zinc-blende SiGe [F-43m], C on Si's site next to a vacancy of Si, an ordered alloy, charge -1, Cs symmetry, local vibrational mode: the 2nd highest of 3; r2SCAN (remark: the ground state's spin is unsure; a nearby empty level may soften the modes too much; the cell may be too small); ¹²C→¹³C isotope shift of the harmonic frequency for the defect's C atom: -18.9 1/cm
amorphous ternary oxide containing indium and zinc in a mole ratio of 5 to 1, In atom (bonded to 5 O at 2.07 to 2.22 Å) (the lower in coupling of 2 such), defect-free quenched configuration #7; r2SCAN (remark: such values missed their lab check, which had only other elements; a learned potential made the glass); ¹¹⁵In quadrupolar coupling constant C_Q: 302 MHz; quadrupole asymmetry parameter η: 0.70